Computed values

LuB₂C (Pbam) by r²SCAN → density of states within about 0.4 eV of the Fermi level 0.168 states/eV per atom
ZnAg₂La₃ (P4/mmm) by r²SCAN → volume 27.3 Å³ per atom
Sn3Pt2S10 (C2/m), sheet, 1 layer by rVV10 → formation energy -0.41 eV per atom
Ti₅Se₄ (I4/m), P_Se defect, substituted fraction x = 1/12 by LDA (remark: doubtful: it includes the strain energy of another functional's geometry) → substitution energy 0.34 eV